monoclinic HfO2, H_{i}-Sc_{Hf} pair
functional: hybrid DFT (HSE06)
binding energy (positive if they attract) (Sc_Hf(0) + H_i(+1) → Sc_Hf–H_i(+1)): 0.27 eV
binding energy (positive if they attract) (Sc_Hf(-1) + H_i(+1) → Sc_Hf–H_i(0)): 0.50 eV
binding energy (positive if they attract) (Sc_Hf(-1) + H_i(-1) → Sc_Hf–H_i(-2)): -0.13 eV